DFT results

Q: What does HSE06 give for a defect pair of cadmium on the gallium site and manganese on the gallium site (CdGa–MnGa) in wurtzite GaN (charge -1, spin 2, about Cs symmetry, nucleus: Ga with 4 N at 1.91 to 1.95 Å, 3.21 Å from the atom with the most spin, mean of 2 alike)?
A: The ⁶⁹Ga quadrupolar coupling constant C_Q is -11.6 MHz, the EFG asymmetry (V_xx − V_yy)/V_zz is 0.33, the integrated spin magnetization in the atom's Voronoi volume is 0.007 electrons, the PAW-sphere s spin population of the atom is 0.002 electrons, the p-orbital spin population in the atom's PAW sphere is 0.003 electrons and the d contribution to the site's PAW-sphere spin magnetisation is 0.001 electrons.

Q: What does r2SCAN on HSE06 geometries give for a defect pair of nitrogen on the oxygen site and zinc on the gallium site (NO–ZnGa) in beta-Ga₂O₃ (charge +2, spin 1, on the Ga site with 4 O at a mean 1.84 Å and the O site with 3 Ga at a mean 1.91 Å, about C1 symmetry, nucleus: Ga with 5 O at 1.89 to 2.04 Å, 2.44 Å from the atom with the most spin) (remark: the ground state is unsure)?
A: The ⁶⁹Ga quadrupolar coupling constant C_Q is 23.0 MHz and the integrated spin magnetization in the atom's Voronoi volume is 0.017 electrons.